formula	symmetry	functional	result
Cs2AgScCl6	Fm-3m	r²SCAN+rVV10	m_e* 10.00 mₑ
Co4B2S6O25	P-1	r²SCAN+U	first-neighbor distance r(B–O) 1.35 angstrom; first-neighbor distance r(S–O) 1.45 angstrom; first-neighbor distance r(Co–O) 2.03 angstrom
LaPt4Ge12	Im-3	r2SCAN meta-GGA	volume 19.1 Å³/atom
LaInWO6	P-31c	r2SCAN meta-GGA	energy separation between the two highest valence bands 0.00 eV
Sc3MoRu4	P4/mmm	r2SCAN meta-GGA	volume 15.9 Å³/atom
C4H5BrN2S	Pca21	r²SCAN+rVV10	theoretical smallest direct band-gap energy E_g,dir 2.41 eV
Zr2CoNi6	C2/m	r2SCAN meta-GGA	plasma energy ħω_p 3.24 eV; RMS Fermi velocity 2.51 ×10⁵ m/s; ρλ 13.0 ×10⁻¹⁶ Ω m²; minimum unscreened plasma frequency 2.96 eV; largest principal value of ω_p 3.62 eV; resistivity–mean free path product along the best axis 10.7 ×10⁻¹⁶ Ω m²
C6H10Cl6O2	P21/c	r²SCAN+SOC	spin-splitting energy ΔE (VB) 0.00 meV; linear-in-k valence-band spin-splitting parameter 0.00 eV Å; CB spin splitting 0.00 meV; conduction-band spin-splitting coefficient α 0.00 eV Å